DFT results

Crystal; Symmetry; System; measured; Method; Remark; Calculated band gap [eV]
Ca₄InSb; P4/mmm; (101) surface plane, t_film = 17.2 Å; -; r2SCAN; doubtful: the gap is so narrow that the bands may be crossed or inverted; 0.1
AgCu₈; R3̄; (101̄1) surface plane, t_film = 15.1 Å; -; r2SCAN; -; 0.0
Ga₂S₃ (gallium(III) sulfide); Cmc2₁; -; Ga2S3 (Cc): band gap 3.2 eV; LDA; -; 1.6
Pb₅CdS₆; C2/m; (010) surface plane, t_film = 12.3 Å; -; SCAN; -; 1.6
MoPd₃; I4/mmm; (100) surface plane, t_film = 5.7 Å; -; r2SCAN; -; 0.0
FeGaGe; Fddd; (010) surface plane, t_film = 8.5 Å; -; HSE12s; -; 0.0
InAlBP₃; P3m1; (112̄0) surface plane, t_film = 5.6 Å; -; GW (G₀W₀@r²SCAN); -; 1.7
Pd8AgZn2; C2/m; (100) surface, 13.1 Å film; -; r²SCAN+SOC; -; 0.0